Computed values

When trigonal ordered Ge₀.₆₂₅Si₀.₃₇₅ (P3m1, #156) is calculated with PET-OMAD-S (machine-learned potential), the average volume per atom is 21.6 Å3/atom.
We ran GGA-PBEsol on WRuIr2 (Pmm2) (-1% uniaxial strain along [001]) and found that its average volume per atom is 14.1 Å3/atom.
When eta-Hf₃N₂ (+1% isotropic strain within the (0001) plane) is calculated with rev-vdW-DF2, the average volume per atom is 14.0 Å3/atom.
When monoclinic ZrPt₂CoSi₄ (Pm, #6) is calculated with GGA-PBE, the average volume per atom is 15.1 Å3/atom.